| compound | space group | method | remark | result |
|---|---|---|---|---|
| tetragonal MgF2(110)/orthorhombic Zn2SnO4(001) [spinel (100)] stack | - | r²SCAN+rVV10 with HSE06 band edges | - | VBO (MgF2 relative to Zn2SnO4) -3.27 eV; CBO (MgF2 relative to Zn2SnO4) 3.54 eV |
| rock-salt MgO(100)/trigonal Ge2Sb2Te5(0001) stack | - | r²SCAN+rVV10 with HSE06 band edges | - | VBO (MgO relative to Ge2Sb2Te5) -1.65 eV; CBO (MgO relative to Ge2Sb2Te5) 4.71 eV |
| cubic CdS(110)/cubic Y3Al5O12(110) stack | - | r²SCAN+rVV10 with HSE06 band edges | - | VBO (CdS relative to Y3Al5O12) 1.78 eV; CBO (CdS relative to Y3Al5O12) -2.35 eV |
| orthorhombic Y3Ge4(001) on top of hexagonal AlN(10-10), lattice match 2 | - | r²SCAN+rVV10 | - | shortest nearest-neighbour distance across the interface 1.98 Å; interfacial dipole 0.296 eV |
| MAX-phase Zr2InN(0001) on top of cubic BN(110) | - | r²SCAN+rVV10 | this method failed a lab check: work of separation | ideal work of separation 2.94 J m-2 |
| face-centered cubic Ag(111) on top of rhombohedral YOF(0001) | - | r²SCAN+rVV10 | this method failed a lab check: work of separation | ideal work of separation 0.446 J m-2 |
| cubic LaSb(100) on top of tetragonal SnO2(110) | - | r²SCAN+rVV10 | - | shortest nearest-neighbour distance across the interface 2.27 Å; interfacial dipole -2.16 eV |
| cubic ZnGa2O4(111)/hexagonal InN(10-10) stack, lattice match 2 | - | r²SCAN+rVV10 with HSE06 band edges | - | VBO (ZnGa2O4 relative to InN) -1.97 eV; CBO (ZnGa2O4 relative to InN) 1.77 eV |
| cubic La2O3(110)/tetragonal BaSrTi2O6(100) [perovskite (110)] stack | - | r²SCAN+rVV10 with HSE06 band edges | - | VBO (La2O3 relative to BaSrTi2O6) -0.157 eV; CBO (La2O3 relative to BaSrTi2O6) 1.45 eV |
| tetragonal MnIr(112)/cubic LiBr(110) | - | r²SCAN+rVV10 with HSE06 band edges | this method failed a lab check: a barrier's change between two metals on one substrate | electron injection barrier 3.24 eV; hole injection barrier 2.90 eV |
| cubic CdS(111)A on top of rhombohedral RbHoSe2(0001) | - | r²SCAN+rVV10 | - | ideal work of separation 0.494 J m-2; shortest nearest-neighbour distance across the interface 2.96 Å; interfacial dipole 3.55 eV |
| cubic SrS(100)/orthorhombic Ba3P4(110) stack | - | r²SCAN+rVV10 with HSE06 band edges | - | VBO (SrS relative to Ba3P4) -1.59 eV; CBO (SrS relative to Ba3P4) 0.755 eV |
| hexagonal Ti(10-11) on top of cubic SiGe(110) | - | r²SCAN+rVV10 | this method failed a lab check: work of separation | ideal work of separation 3.46 J m-2 |
| Y on Ge(110) | - | r²SCAN | - | interface energy per unit area -2.59 J m-2 |
| fcc Pt(100) on top of cubic LiI(100) | - | r²SCAN+rVV10 | this method failed a lab check: work of separation | ideal work of separation 1.12 J m-2 |
| Ta2Nb2P3S | No. 187 | r²SCAN | - | mean atomic volume 16 Å³ per atom |
| TiO2(101) [I41/amd] on top of orthorhombic Sr2SnS4(100) | - | r²SCAN+rVV10 | - | ideal work of separation 0.620 J m-2; shortest nearest-neighbour distance across the interface 2.43 Å; interfacial dipole 1.13 eV |
| tetragonal ScVO4(100) on top of tetragonal XeF2(110) | - | r²SCAN+rVV10 | - | ideal work of separation 0.323 J m-2; shortest nearest-neighbour distance across the interface 2.30 Å; interfacial dipole 0.938 eV |
| TiO2(112) [I41/amd]/scheelite-type SrZnF4(001) stack | - | r²SCAN+rVV10 with HSE06 band edges | - | VBO (TiO2 relative to SrZnF4) 1.75 eV; CBO (TiO2 relative to SrZnF4) -2.31 eV |
| Fm-3m Ag(110) on P4/nmm LaCuOS(102) | - | r²SCAN+rVV10 | - | shortest nearest-neighbour distance across the interface 2.33 Å; interfacial dipole 0.789 eV |
| Fm-3m AgCl(100) on Fm-3m MgSe(100) | - | r²SCAN+rVV10 with HSE06 band edges | - | VBO (AgCl relative to MgSe) -0.801 eV; CBO (AgCl relative to MgSe) -0.979 eV |
| tetragonal ZrH2(101)/cubic CdF2(111) | - | r²SCAN+rVV10 with HSE06 band edges | this method failed a lab check: a barrier's change between two metals on one substrate | electron injection barrier -0.00949 eV; hole injection barrier 5.23 eV |
| cubic NiAl(110) on top of cubic CaO(100) | - | r²SCAN+rVV10 | - | shortest nearest-neighbour distance across the interface 1.88 Å; interfacial dipole 2.57 eV |
| Ti5Ru6Bi2 | No. 139 | r²SCAN | - | theoretical density 9.58 g cm⁻³; cohesive energy 5.66 eV/atom; D(E_F) 0.13 per eV per atom |
| B-type pentoxide-type Nb2O5(110) with a Re(0001) overlayer | - | r²SCAN+rVV10 | - | vertical distance across the interface 1.25 Å |
| orthorhombic Cu3Sn(001) on top of cubic BaZrO3(100) | - | r²SCAN+rVV10 | - | shortest nearest-neighbour distance across the interface 2.17 Å; interfacial dipole 3.16 eV |
| δ-ZnCl2(010) on top of cubic CdTe(110) | - | r²SCAN+rVV10 | - | ideal work of separation 0.441 J m-2; shortest nearest-neighbour distance across the interface 2.56 Å; interfacial dipole 1.14 eV |
| orthorhombic PtF4(100) on top of tetragonal SnF4(001) | - | r²SCAN+rVV10 | - | ideal work of separation 0.762 J m-2; shortest nearest-neighbour distance across the interface 2.00 Å; interfacial dipole -0.355 eV |
| MoAl | No. 164 | a learned potential, on a structure that the potential relaxed and DFT didn't | - | volume after relaxation with a machine-learning interatomic potential instead of DFT 15.07 Å³ per atom; E_f (MLIP energy and geometry, not DFT-relaxed) -0.002 eV/atom; energy relative to competing phases from a machine-learning potential, on a geometry optimized with the potential but not with DFT 283 meV/atom |
| trigonal CaI2(0001) on top of rhombohedral Sr2NI(0001), lattice match 2 | - | r²SCAN+rVV10 | - | ideal work of separation 0.123 J m-2; shortest nearest-neighbour distance across the interface 4.10 Å; interfacial dipole -0.00590 eV |
| Lu on AlSb(110) | - | r²SCAN with HSE06 band edges | this method failed a lab check: a barrier's change between two contacts on one III–V crystal; this method failed a lab check: a barrier's change between two nitrides or other such compounds on Si or Ge | electron injection barrier 0.667 eV; hole injection barrier 0.904 eV |
| monolayer Sb2Te3 on Pt(110) | - | r²SCAN+rVV10 with HSE06 band edges | the sheet didn't stay whole; this method failed a lab check: a barrier's change between two contacts, against spectra | electron injection barrier -0.0715 eV; hole injection barrier 0.805 eV |